Calculated properties

* Sn$_3$Ge$_2$SiN$_8$ (Pm, no. 6), -1% biaxial strain in the (001) plane: PBEsol theoretical E$_g$^dir 1.040 eV
* SnGeSiO$_6$ (P2, no. 3): PBEsol theoretical E$_g$^dir 2.620 eV
* Mn$_3$PtCu$_2$Sb$_3$ (P3m1, no. 156): PET-OMat-S (machine-learned potential) min. optical phonon freq. at Γ (imag. as negative) 45.83 cm-1
* NbSiC2 (P3m1): MACE-MPA-0 (machine-learned potential) elastic constant C$_{11}$ 240.7 GPa, elastic constant C$_{12}$ 108.0 GPa, elastic constant C$_{13}$ 98.29 GPa, elastic constant C$_{33}$ 265.4 GPa, elastic constant C$_{44}$ -8.40 GPa